Computed values

SevenNet-l3i5 (machine-learned potential) run on ordered PtSe₁.₅Te₀.₅ (P2/m, #10), As at the Te position, substitution level 1/4 (remark: doubtful: it includes the strain energy of another functional's geometry) finished: substitution energy = 0.19 eV
DFT (PBEsol) run on OsAgKCl₆ (P312, #149), Se at the Cl position, substitution level 1/18 finished: substitution energy = 1.35 eV
PET-MAD-S 1.6 (machine-learned potential) run on LaSrAs₂O₈ (I-4, #82), Si at the As position (site 1 of 2), substitution level 1/4 finished: substitution energy = -2.03 eV
r2SCAN meta-GGA run on B2 RuSi, Ca at the Ru position, substitution level 1/16 finished: substitution energy = 4.48 eV
r2SCAN meta-GGA run on Hf2SnGeO8 (Cmm2), Ti substituting for Sn, 1 in 4 finished: substitution energy = -4.42 eV
HSE06+D3(BJ) run on Ga4TeSe3 (Pmn21), Ge substituting for Ga (site 3 of 4), 1 in 16 finished: substitution energy = 1.89 eV
r2SCAN meta-GGA run on NiIrY₂ (Fm-3m, #225), Hf at the Y position, substitution level 1/16 finished: substitution energy = -0.16 eV
DFT (PBEsol) run on Ti₆Hf₂C₅ (Cm, #8), vanadium at the Hf position (4-fold site), substitution level 1/4 finished: substitution energy = 0.32 eV
DFT-LDA run on Al₃CoMn₂ (P4/mmm, #123), Sn at the Al position (12-fold site), substitution level 1/12 (remark: doubtful: it includes the strain energy of another functional's geometry) finished: substitution energy = 1.30 eV
SevenNet-0 (machine-learned potential) run on Li₈N₂Te (I4₁md, #109), Se at the N position, substitution level 1/8 finished: substitution energy = -1.44 eV
HSE06 hybrid DFT run on Ga₃ZnAg₄Ca₂ (C222, #21), In at the Ga position (4-fold site), substitution level 1/9 (remark: doubtful: it includes the strain energy of another functional's geometry) finished: substitution energy = -0.05 eV
r2SCAN+rVV10 run on ordered W₀.₅Mo₀.₅Si (P4mm, #99), Mn at the Mo position, substitution level 1/8 finished: substitution energy = 0.88 eV
optB88-vdW run on Ga₂Co (P2₁/m, #11), Cd at the Ga position (11-fold site), substitution level 1/24 (remark: doubtful: it includes the strain energy of another functional's geometry) finished: substitution energy = 0.77 eV
DFT (PBEsol) run on TaCr2 (Fd-3m), Zr substituting for Cr, 1 in 16 finished: substitution energy = 1.51 eV
HSE06 hybrid DFT run on RuMo₂Se₄ (P-1, #2), S at the Se position (site 4 of 4), substitution level 1/16 finished: substitution energy = -0.24 eV
DFT-LDA run on ZrInAgTe₃ (P-1, #2), P at the Te position (3-fold site), substitution level 1/18 (remark: doubtful: it includes the strain energy of another functional's geometry) finished: substitution energy = 0.49 eV
HSE06 hybrid DFT run on AgScBaS₂Se (Cmcm, #63), Co at the Ag position, substitution level 1/6 (remark: doubtful: it includes the strain energy of another functional's geometry) finished: substitution energy = -0.63 eV
HSE06 hybrid DFT run on BiSr₂RbO₅ (Immm, #71), F at the O position (6-fold site), substitution level 1/20 (remark: doubtful: it includes the strain energy of another functional's geometry) finished: substitution energy = -0.46 eV
SevenNet-0 (machine-learned potential) run on rhombohedral BiBaO₃, Ir at the Bi position (site 2 of 2), substitution level 1/8 finished: substitution energy = 1.14 eV
r2SCAN meta-GGA run on BiAgCa (Cmc2₁, #36), Mg at the Ag position, substitution level 1/8 finished: substitution energy = 0.44 eV
SevenNet-0 (machine-learned potential) run on Al₅Mo (P6₃22, #182), Nb at the Al position (site 2 of 3), substitution level 1/40 finished: substitution energy = -0.78 eV
r2SCAN meta-GGA run on Hf₅Si₃ (P6₃/mcm, #193), Fe at the Hf position (15-fold site), substitution level 1/20 finished: substitution energy = 2.33 eV
SOGGA run on NiRh₄Ca₂B₄ (Fmmm, #69), Co at the Rh position (site 1 of 2), substitution level 1/12 (remark: doubtful: it includes the strain energy of another functional's geometry) finished: substitution energy = 0.77 eV
DFT (PBEsol) run on Al₆PAs₅ (C222, #21), Sn at the As position (site 1 of 3), substitution level 1/10 finished: substitution energy = 2.29 eV
optPBE-vdW run on La₈Ge₅Te (I-4, #82), Sn at the Ge position (site 1 of 2), substitution level 1/10 finished: substitution energy = 0.26 eV
r2SCAN meta-GGA run on SnCu₂Te₃ (Cm, #8), S at the Te position (next to 3 Cu and 1 Sn), substitution level 1/15 finished: substitution energy = -0.33 eV
PET-OMat-S (machine-learned potential) run on VMo₂TiS₈ (P3m1, #156), Se at the S position (site 2 of 8), substitution level 1/24 (remark: doubtful: it includes the strain energy of another functional's geometry) finished: substitution energy = 0.34 eV
rVV10 run on ScGeSb₃Te₇ (P3m1, #156), Bi at the Te position (site 6 of 7), substitution level 1/28 finished: substitution energy = 0.93 eV
HSE06 hybrid DFT run on Pt7Cu (Fm-3m), Sn substituting for Cu, 1 in 4 (remark: doubtful) finished: substitution energy = -1.30 eV
PET-OMAD-S (machine-learned potential) run on La2NiAl4Ge2 (I4/mmm), Y substituting for La, 1 in 8 finished: substitution energy = 0.07 eV
HSE06 hybrid DFT run on Zr2PdGe2 (C2/m), Si substituting for Ge (next to 1 Ge, 3 Pd and 5 Zr), 1 in 12 finished: substitution energy = -0.41 eV
r2SCAN+rVV10 run on HHgOF (P2₁2₁2₁, #19), Zn at the Hg position, substitution level 1/8 finished: substitution energy = -2.61 eV